Simulation summary

Compound  System  Method  Remark  Result
clean (-111)-oriented monoclinic HfO2 surface  Si atom (in Cl4Si2; bonded to 2 Cl and Si, and to O of the surface; one of 2 alike) of reacted Si2Cl6 (split into Cl4Si2 (on Hf and O) and 2 × Cl (on Hf)), adsorbate coverage of 0.76 per nm²  r2SCAN+rVV10  other products may be lower  minimum bond distance r_min(Si–Cl) 2.02 angstrom; Si-Cl bond length (max) 2.05 angstrom; Si-Si bond distance 2.34 angstrom; adsorbate–substrate bond distance d(Si–O) 1.61 angstrom; z coordinate relative to the highest non-hydrogen atom of the slab without adsorbate 1.7 angstrom
clean β-Si3N4(0001) surface  Si atom (in Cl3Si; bonded to 3 Cl, and to N of the surface) of reacted SiCl4 (split into Cl3Si (on N and Si) and Cl (on Si)), adsorbate coverage of 0.67 per nm²  r2SCAN+rVV10  the surface is metastable, as it has a lower form; other products may be lower  minimum bond distance r_min(Si–Cl) 2.00 angstrom; Si-Cl bond length (max) 2.15 angstrom; adsorbate–substrate bond distance d(Si–N) 1.71 angstrom; z coordinate relative to the highest non-hydrogen atom of the slab without adsorbate 1.4 angstrom